Calculated properties

TaZn3 (space group P-6m2) (on the lattice of TaAu3) was studied in optB88-vdW, where its density of electronic states g(E) within roughly 0.2 eV on either side of the Fermi level equals 0.575 states/eV per atom and its average Fermi velocity equals 5.043 10⁵ m/s.
Within rVV10, Sc3AsS2Se4 (space group Cm) (+2.25% uniaxial strain along [010], other dimensions held) (remark: without LO-TO splitting) is found to have a maximum zone-center phonon frequency (no LO-TO splitting) of 300 cm-1.
Within mTASK, ZnNaRbS2 (space group C2/c) (+5.4% shear strain between [010] and [100]) is found to have a computed energy band gap of 5.40 eV.
GaAlSb2 (space group R3m) was studied in optB88-vdW, where its computed smallest direct gap equals 0.167 eV.
Sr4Ir2Pt2C3N (space group Fmmm) was studied in PBEsol, where its formation energy equals -0.29 eV per atom.
Within PBEsol+DMFT, InMo4C2As (space group P-6m2) is found to have a largest local d moment surviving at long times in the paramagnet of 0.144 Bohr magnetons, a largest instantaneous d-shell magnetic moment of 1.758 Bohr magnetons and a quasiparticle mass enhancement factor m*/mb of 1.117.
Sn2AuCu2Ag (space group I4mm) was studied in PBEsol+D3, where its density of electronic states g(E) within roughly 0.2 eV on either side of the Fermi level equals 0.309 states/eV per atom.
Within PBEsol, Si2C3 (space group I-4m2) (at 10 GPa) is found to have a lowest zone-center optical phonon frequency (negative if imaginary) of 232.2 cm-1, an orientation-averaged phonon thermal conductivity at 300 K of 126.2 W/mK, a lattice thermal conductivity κ⊥ (normal to c) at 300 K of 136.3 W/mK and a directionally averaged lattice thermal conductivity at 300 K without isotope scattering of 135.9 W/mK.